{"formula": "Hf2GaPb3", "sg": "P-4m2", "case": "at 3 GPa", "xc": "rSCAN", "volume [Å³/atom]": 23}